Simulation summary

MgO, Na-on-Mg substitution complexed with a Ga-on-Mg substitution, charge -1, spin 1/2, about C2v symmetry, nucleus: Na with 6 O at 2.21 to 2.23 Å, part of the defect, 2.89 Å from the atom with the most spin
functional: DD-PBE0 on HSE06 geometries
remark: this charge is never the stable one
²³Na NQCC: 0.48 MHz
Voronoi spin population of the atom: 0.001 electrons